{"compound": "ordered SbSBr0.25I0.75", "space_group": "Pm", "system": "neutral S-site vacancy (site 1 of 4), supercell size: 24 atoms, reference: pure elements", "method": "PET-OMAD-S+D3(BJ) (machine-learned potential)", "defect formation energy [eV]": 1.81}
{"compound": "ordered Ge0.75Si0.25O2", "space_group": "C2/m", "system": "neutral O-site vacancy (site 3 of 3), supercell size: 36 atoms, reference: pure elements", "method": "LDA", "remark": "doubtful: it includes the strain energy of another functional's geometry", "defect formation energy [eV]": 4.90}